DFT results

| Formula | Symmetry | System | Functional | Remark | Result |
|---|---|---|---|---|---|
| unsupported (01-12) slab of corundum-type α-Al2O3 (space group R-3c) containing 8 cation layers | - | indexed on a 4.8 × 4.8 × 13.0 Å cell, with 1 H2O taken up on each face per 24 Å² cell | one-shot HSE06 on r2SCAN+rVV10 orbitals and geometries | not checked against measurements; sensitive to the arrangement of H; the k-mesh can miss a band edge | electron affinity from the bulk CBM, averaged over both surfaces -0.28 eV |
| aqueous equilibrium [Cu(C2O4)(H2O)]⁻ + C2O4²⁻ ⇌ [Cu(C2O4)2]³⁻ + H2O | - | ligand, in any protonation state: oxalate | ωB97M-V/SMD//B3LYP-D4 with 12 explicit outer waters | this method missed its lab check; the method's mean absolute error on like measurements is 1.8 log units | decadic logarithm of the complexation constant at 25 °C 0.2; standard Gibbs energy of reaction (Δ_rG°) at 25 °C -1.3 kJ/mol |
| Mo(110) (clean surface) | - | reaction NH3 → NH2* + H*, 1.12 nm² cell, gas at 10 Pa | transition-state theory on optB88-vdW//r2SCAN+rVV10 | r2SCAN+rVV10 missed its lab check on sticking probabilities; assumes that the H is carried off | base-10 logarithm of the per-site net rate in s⁻¹ at 150 °C, assuming no competing reactions 4.1; base-10 logarithm of the per-site net rate in s⁻¹ at 250 °C, assuming no competing reactions 4.4; base-10 logarithm of the per-site net rate in s⁻¹ at 350 °C, assuming no competing reactions 4.1; base-10 logarithm of the per-site net rate in s⁻¹ at 450 °C, assuming no competing reactions 3.8 |
| SiO2 film on the Si(001) substrate | - | model's 11 Si atoms bonded to two O and two Si in the Si in a stack | PBEsol on HSE06 geometries | atoms' shifts narrowly missed their lab check; one small model of the interface; the frozen core made Si's shifts 12% too large in test molecules | mean initial-state Si 2p BE shift vs. the mean line inside the Si 0.97 eV; lowest value of the initial-state Si 2p core-level shift (CLS) with the mean line inside the Si taken as zero 0.72 eV; highest Si 2p binding energy shift in the initial-state approximation, referenced to the average inside the silicon 1.33 eV |
| (111)-oriented silicon passivated with one hydrogen atom on each topmost atom | - | ordered monolayer of the alkyne C14H26 (Si-H* + R-C≡CH → Si-CH=CHR*, R = dodecyl), 3.13 molecules per nm², 2 per cell | BEEF-vdW on rev-vdW-DF2 geometries | not checked against measurements | average reaction energy per adsorbate (uncoated surface and gas as reference, negative = favourable) -2.61 eV |
| reaction Ir(C2H4)2(Cp)* + H* → Ir(C2H4)2* + CpH* on Ir(111) | - | - | RPBE//rev-vdW-DF2 | the path may rise further; only an estimate, as no saddle converged | activation barrier from reactants adsorbed at infinite separation 1.54 eV |
| regular In–O bond near the a-Al2O3/bixbyite In2O3(001) interface | - | 0.6 Å into the bixbyite In2O3 from interface 2, total charge 0, reaction: In-O + H2O → In-OH + H-O | r2SCAN + harmonic transition-state theory | one path at one site in one model; the reactants have a lower arrangement; only H's modes are counted, with one too many at the saddle; no tunnelling; not checked against measurements | KIE (k_H/k_D) of the forward reaction at 125 °C 2.6; KIE (k_H/k_D) of the forward reaction at 400 °C 1.7 |
| Ni2Si | Pnma | interstitial F (F_i) diffusion, at the highest saddle for diffusion along [010], F next to 1 Si and 2 Ni | DFT (r2SCAN) | - | lower local-mode energy ħω_⊥ of fluorine transverse to the path (frozen host) 37 meV; ħω of F (stiffer of two modes perpendicular to the path, fixed host) 67 meV |
| gas-phase silylation Ru(C2H5)Cp(CO)2 + SiH4 → Ru(SiH3)Cp(CO)2 + C2H6 | - | - | PW6B95-D3(BJ)//ωB97X-D3(BJ) | not checked against measurements | H(products) − H(reactants) at 298 K -127.5 kJ/mol |
| amorphous multicomponent oxide with In, Ga and Zn cations in a mole ratio of 1:2:1 | - | O atom (bonded to 1 Ga and 2 Zn; to 1 Ga and 3 Zn without the defect; 2.41 Å from the defect) at interstitial H (charge +1; as a hydroxyl; nearest metals Zn at 2.3 Å, Ga at 2.5 Å, In at 2.7 Å, Zn at 2.8 Å and Ga at 3.0 Å) | DFT (r2SCAN) | not checked against measurements; a learned potential made the glass; includes a lasting rearrangement of the glass; without the cell's charged background, about 0.2 eV higher per unit of positive charge; with the core hole its sign may differ | O 1s BE shift (initial state only) vs. mean O BE of the defect-free film -0.52 eV; initial-state ΔBE(O 1s) vs. the same atom without the defect -0.53 eV |
| reaction Mo((CH3)3CN)2(N(CH3)2)2* → Mo((CH3)3CN)2(N(CH3)2)* + N(CH3)2* on Si-terminated hexagonal MoSi2(10-11) | - | - | harmonic transition-state theory on RPBE//rev-vdW-DF2 | the reactant is unbound in this method, so this means little | log10 k_fwd (s⁻¹) at 200 °C 13.0; log10 k_fwd (s⁻¹) at 300 °C 13.1; log10 k_fwd (s⁻¹) at 400 °C 13.1 |
| RuSi | Pm-3m | (100) facet, outer planes as cut: Si/Ru/Si/Ru at depths of 0.0/1.5/2.9/4.4 Å | optB88-vdW//rev-vdW-DF2 | not checked against measurements | surface energy γ (at mid-range chemical potentials) 2.84 J/m^2 |
| alpha-Ga2O3 | R-3c | As on O's site, charge -1 | DFT (r2SCAN) | - | on-site IFC of As (softest axis) 13.8 eV/Å²; As self-force constant in the principal direction of intermediate stiffness 27.1 eV/Å²; on-site IFC of As (stiffest axis) 34.4 eV/Å² |
| the reaction CH3C* → CH3* + C* on Ru(0001) | - | - | harmonic transition-state theory on RPBE//rev-vdW-DF2 | a stray imaginary mode, so a lower structure may lie near | log10 k_fwd (s⁻¹) at 200 °C -3.0; log10 k_fwd (s⁻¹) at 300 °C -0.2; log10 k_fwd (s⁻¹) at 400 °C 1.8; log₁₀(k_−1/s⁻¹), reverse step, per site with θ = 1 for each reacting adsorbate, T = 300 °C 4.4 |
| the reaction Al(CH3CH(CH2)CH3)(CH3)* → Al(CH3)* + CH3CH(CH2)CH3* on Al-terminated Al3Ti(110) | - | - | RPBE//rev-vdW-DF2 | this method puts whole depositions too far uphill | ΔE_rxn (species adsorbed separately) -0.06 eV |
| hydrogen-passivated Si0.5Ge0.5(100)-(2×1) surface with a single H on every dimer atom | - | reaction Ge2H6 → GeH2(GeH3)* + H* (opening one of the surface's Si-Ge bonds), 1.22 nm² cell, gas at 10 Pa | transition-state theory on rev-vdW-DF2//r2SCAN+rVV10 | this method missed its lab check on sticking probabilities; one random arrangement of the alloy; with estimated vibrations | Arrhenius activation energy of the surface reaction starting from the adsorbed state at 250 °C 1.79 eV; log10 of the rate constant from the adsorbed state in s⁻¹ at 250 °C -4.5; lg(k_rev/s⁻¹), T = 250 °C -6.2; log10 of the reaction probability per impingement at T = 250 °C -18.0 |